TaIrNiZn [I-4m2], Pt substituting for Ir, 1 in 8
functional: HISS
electronic density of states near the Fermi level (within about 0.4 eV): 0.387 states/eV per atom

Ag4Hg2SiGeSe4Te4 [C2]
functional: r²SCAN
hole conductivity effective mass (directional harmonic mean): 0.151 m₀
alloy formation enthalpy from the C2 parent compounds Ag$_2$HgGeSe$_2$Te$_2$ and Ag$_2$HgSiSe$_2$Te$_2$: 0.545 meV/atom

La2Rh2Bi [P4/mbm]
functional: PET-OMAD-S (machine-learned potential)
bulk elastic modulus: 86 GPa

MoSi2-type Cr$_2$Al, gallium dopant on an aluminum site (Ga$_\text{Al}$), 1 in every 9 substituted
functional: r²SCAN
substitutional energy: 0.27 eV